First-principles data

Q: What does HSE06 give for CuCdAlTe$_{3}$ (space group C222$_{1}$, No. 20)?
A: The volume is 30.1 Å³/atom.

Task: estimate the PET-MAD, in a cluster expansion on structures that the potential relaxed and DFT didn't result for Ag3Hg2In3Te8 (space group P-4) (pair: Ag Hg).
Answer: disordering temperature by a learned potential's cluster expansion 770 K, share of antisites at 1000 K by a learned potential's cluster expansion 29.8 % and ordering energy by a learned potential's cluster expansion 18 meV per atom

Task: estimate the G0W0 from HSE06 (with r2SCAN's spin-orbit coupling added) result for inverse perovskite Sr$_{3}$GeO (space group Pnma, No. 62) (start: HSE06).
Answer: least direct gap by G0W0 from HSE06 with spin-orbit coupling 1.07 eV and excess of the least direct gap over the band gap by G0W0 from HSE06 with spin-orbit coupling 0.00 eV

Task: estimate the r2SCAN result for CaRuSi2 (space group P21/m).
Answer: shear modulus 58 GPa and Young's modulus 148 GPa

Q: What does r2SCAN give for the Nb$_{5}$C$_{2}$(001) surface (space group C2/c, No. 15) (remark: on (001), with the saddle 0.95 eV below the gas)?
A: The barrier to splitting gaseous H2O in r2SCAN is 0.00 eV.

Task: estimate the a learned potential, on slabs that it relaxed and DFT didn't result for Pr12Ni6Bi (space group Im-3) (face: (1 0 0)).
Answer: mean surface energy of the equilibrium shape, from slabs that a learned potential relaxed and DFT didn't 1.15 J/m², share of the equilibrium shape on its main form of face, from slabs that a learned potential relaxed and DFT didn't 40 %, flatness of the equilibrium shape, from slabs that a learned potential relaxed and DFT didn't 1, elongation of the equilibrium shape, from slabs that a learned potential relaxed and DFT didn't 1, sphericity of the equilibrium shape, from slabs that a learned potential relaxed and DFT didn't 0.98 and share of the equilibrium shape on {100}, from slabs that a learned potential relaxed and DFT didn't 7.2 %

Q: What does HSE06 give for Cu$_{2}$Ga$_{2}$SeS$_{3}$ (space group C2, No. 5)?
A: The theoretical band gap is 1.94 eV.
As measured, CuGaS1.5Se0.5 (alloy, I-42d) has an optical gap of 2.14 eV (temperature not clearly stated, probably 77 K, absorption).

Q: What does the study of doping limits (r2SCAN+rVV10, against HSE06's band edges) give for BiS2 (space group C2/m)?
A: The n-type doping limit below the conduction-band bottom is 0.52 eV.

Task: estimate the G0W0 from r2SCAN, with the vacuum from r2SCAN result for the Ca$_{5}$ZnO$_{6}$(131) surface (space group C2/m, No. 12).
Answer: electron affinity by G0W0 at the most stable face 0.10 eV and ionisation energy by G0W0 at the most stable face 5.91 eV

Q: What does HSE06 give for Ga10Ge2O19 (space group P1)?
A: The theoretical band gap is 3.81 eV.

Task: estimate the r2SCAN result for WC-type NbN (space group P-6m2) (face: (0 0 1)).
Answer: surface energy of the lowest termination of (001) 3.43 J/m² and work function of the lowest termination of (001) 5.49 eV

Q: What does r2SCAN give for Mn$_{3}$Fe$_{2}$Ge$_{3}$ (space group P6$_{3}$/mcm, No. 193)?
A: The largest atomic moment is 3.47 μB, the magnetisation is 1.55 T, the size of the spin polarisation at Fermi level is 32 % and the lead of parallel spins over the best other order is 33 meV per magnetic atom.